DFT results

* Nb2GaC in R3m: DFT-r2SCAN atomic volume 14.4 Å^3/atom
* CsRb2BiF6 in R3: DFT-r2SCAN average high-frequency dielectric constant 2.201, isotropically averaged refractive index n(λ → ∞) 1.484, birefringence (n_e − n_o) -0.014
* LuBrI2 in P21/m: DFT-PBEsol calculated min. direct gap 2.400 eV
* AgBiSeS in No. 156: SevenNet-0 (machine-learned potential) atomic volume 26.7 Å^3/atom
* IrNbSi in No. 216: DFT-HSE06 (remark: without LO-TO splitting) ω_max(Γ) 295 cm⁻¹
* zinc-blende CdSe in F-43m, +1.5% uniaxial strain along [111]: PBEsol on HSE06 bands with spin–orbit coupling isotropic average of the electron mobility at T = 300 K 762.2 cm²/Vs, μ_n (∥ stress, 300 K) 775.7 cm²/Vs, μ_n (⊥ stress, avg., 300 K) 755.5 cm²/Vs, hole mobility μ_h at 300 K (averaged over directions) 52.02 cm²/Vs, μ_p (∥ stress, 300 K) 30.89 cm²/Vs, 300 K mobility of holes averaged over directions perpendicular to the stress 62.59 cm²/Vs; vs lab value: unstrained CdSe (zincblende, F-43m): hole mobility 10 cm²/(V s) (intrinsic); unstrained CdSe (β, F-43m): electron mobility 500 cm²/(V s) (single crystal, 300 K, largest measured, nearly pure)
* In2ScGaN4 in No. 8: DFT-r2SCAN min. optical phonon freq. at Γ (imag. as negative) 95.02 cm⁻¹
* spinel zirconium(IV) nitride: PET-OMat-S (machine-learned potential) E_f -1.60 eV atom⁻¹
* TiCoGe in P-62m, +1.2% biaxial strain in the (0001) plane: WC calculated electronic band gap 0.00 eV
* NbGaBaO5 in No. 15: DFT-PBEsol atomic volume 14.3 Å^3/atom
* CuCa2 in No. 139: DFT-r2SCAN density 2.796 g/cm^3, nearest-neighbor distance averaged over all atoms 3.069 angstrom, unit cell dimension a 3.602 angstrom, unit cell dimension c 13.15 angstrom, average Cu-site bond length (8 nearest neighbors) 3.069 angstrom
* Ca2SeH2 in No. 139: SCAN0 calculated min. direct gap 4.272 eV
* Co4CuAgAl2 in Cmmm, +4.5% biaxial strain in the (001) plane: optB88-vdW DOS near E_F (about ±0.2 eV) 1.239 states/eV per atom, spin polarization around the Fermi energy -72.40 %, largest local spin magnetic moment μ_spin 1.127 Bohr magnetons, total energy per atom referenced to zero strain 26.80 meV/atom, average in-plane normal stress (+ tensile, − compressive) 7.538 GPa
* Cu4SiGeS4Te2 in No. 8: MACE-MPA-0 (machine-learned potential) atomic volume 21.1 Å^3/atom
* W2MoN6 in No. 21: DFT-r2SCAN atomic volume 20.7 Å^3/atom
* ZnMgO2 in No. 160, (10-10)-plane biaxial strain: +2.4%: DFT (LDA) total energy per atom referenced to zero strain 7.565 meV/atom, average in-plane normal stress (+ tensile, − compressive) 4.361 GPa